Calculations on TiSeTe (P21/m) with MS0 (remark: doubtful: it includes the strain energy of another functional's geometry) yield a heat of formation of -0.97 eV/atom.
With r²SCAN, we obtain for Pd3Cu3Ga2 (Pmmm) a heat of formation of -0.38 eV/atom.
Calculations on Cu2CdGeS3Se (#8) with HSE yield a heat of formation of -0.52 eV/atom.
With HSE, we obtain for MgHgS2 (magnesium mercury sulfide) (#8) a heat of formation of -0.88 eV/atom.
Calculations on Ti2Ta2N3 (titanium tantalum nitride) (#139) with PET-OMat-S (machine-learned potential) yield a heat of formation of -1.36 eV/atom.
Calculations on the Hf-Ni compound Hf4Ni3 (#191) with r²SCAN yield a heat of formation of -0.24 eV/atom.
Calculations on RbKLiAs (P21/m) with r²SCAN yield a heat of formation of -0.58 eV/atom.
Calculations on MgHg2Se3 (P-3m1) with HSE (remark: doubtful: it includes the strain energy of another functional's geometry) yield a heat of formation of -0.48 eV/atom.
With GGA-PBEsol, we obtain for AuP3O8 (C2/m) a heat of formation of -1.78 eV/atom.
With DFT-LDA, we obtain for CrPt4Ni3 (I4/mmm) a heat of formation of -0.13 eV/atom.
With r2SCAN+rVV10, we obtain for the Au-In compound Au5In (#123) (remark: doubtful: it includes the strain energy of another functional's geometry) a heat of formation of -0.07 eV/atom.
With PET-OMAD-S (machine-learned potential), we obtain for AgAlGeSe4 (#82) a heat of formation of -0.44 eV/atom.